Zn3Cu3Au2 in Pmmm, Cu-site Ni (next to 4 Au, 4 Cu and 4 Zn), site fraction 1/12 by BEEF-vdW (remark: doubtful: it includes the strain energy of another functional's geometry) -> ΔE_sub 0.0 eV